DFT results

According to PBEsol, HfZrFe2Al2 (space group P-62m, No. 189) has a crystallographic density Dx of 7.902 g/cm^3, a mean nearest-neighbour distance of 2.548 Å, an a of 6.908 Å, a lattice constant c of 6.641 Å and a mean radius of the first coordination shell around the iron site of 2.596 Å.
At the PBEsol level, GeSiC (space group Imm2, No. 44) (+2% equibiaxial strain in (001)) shows a longest center-to-vertex distance in the C coordination polyhedron of 2.058 Å and an out-of-plane strain ε⊥ for the (001) orientation of -1.613 %.
At the PBE+D3(BJ) level, Mo3ReS8 (space group P-6m2) (+0.8% biaxial strain in the (0001) plane) shows a DOS near EF (about ±0.4 eV) of 0.266 states/eV per atom, a strain energy of 1.371 meV/atom and a mean in-plane stress σ∥ (positive = tensile) of 1.666 GPa.
According to PBE, SnSi3O8 (space group P3m1, No. 156) has an enthalpy of formation of -2.3 eV/atom.
At the PBEsol level, Si3Ge2Sn (space group P3m1, No. 156) (uniaxially strained by +0.75% along [1-100]) shows a ⟨ε⊥⟩ of -0.184 %.
At the r2SCAN level, In2AlP2Sb (space group Imm2, No. 44) (uniaxially strained by +2% along [001]) shows an a of 4.176 Å, a b lattice parameter of 4.222 Å, a lattice constant c of 18.33 Å, a crystallographic density Dx of 4.525 g/cm^3, a mean nearest-neighbour distance of 2.541 Å and a shortest Al nearest-neighbour distance of 2.444 Å.
At the r2SCAN level, Pt4GeSi3 (space group Pm) (-1.2% biaxial strain in the (100) plane) shows a DOS near EF (about ±0.2 eV) of 0.233 states/eV per atom, a strain energy of 4.255 meV/atom and a mean in-plane stress σ∥ (positive = tensile) of -3.546 GPa.
At the PBEsol level, CoNi2Si6 (space group I4/mmm, No. 139) (under 1.5 GPa) shows an a of 3.774 Å, a lattice constant c of 15.94 Å, a crystallographic density Dx of 5.042 g/cm^3, a mean nearest-neighbour distance of 2.296 Å, a shortest Co nearest-neighbour distance of 2.292 Å and a longest center-to-vertex distance in the Co coordination polyhedron of 2.292 Å.
At the PBEsol level, TiC2O6 (space group C222, No. 21) shows a volume per atom of 11 Å3/atom.
At the PBE+D3(BJ) level, Mo2Re2S5Se3 (space group Cm, No. 8) (+3.6% equibiaxial strain in (100)) shows a volume per atom of 19 Å3/atom.
At the r2SCAN level, InAlAsSb (space group Pm, No. 6) shows a volume per atom of 29 Å3/atom.
At the r2SCAN level, MgCd3Se4 (space group Amm2) (-1.5% uniaxial strain along [100]) shows an electron band mass of 0.13 m_0.
According to PBEsol, HfPtSSe3 (space group P3m1, No. 156) has a DOS near EF (about ±0.2 eV) of 0.115 states/eV per atom.
At the PBE+D3(BJ) level, WSe3 (space group P4/mbm, No. 127) shows an a of 11.80 Å, a lattice constant c of 3.851 Å, a crystallographic density Dx of 5.210 g/cm^3, a mean nearest-neighbour distance of 2.310 Å, a shortest Se nearest-neighbour distance of 2.267 Å and a longest center-to-vertex distance in the Se coordination polyhedron of 2.437 Å.
According to r2SCAN, Ge5S4Se6 (space group P-3m1, No. 164) (+3.6% equibiaxial strain in (0001)) has a calculated energy band gap of 0.0 eV.
At the PBE+D3(BJ) level, WSSe (space group P-3m1, No. 164) (uniaxial ε_[11-20] = +2%, ε⊥ = 0) shows a mean nearest-neighbour distance of 2.451 Å, a shortest W nearest-neighbour distance of 2.412 Å and a longest center-to-vertex distance in the W coordination polyhedron of 2.542 Å.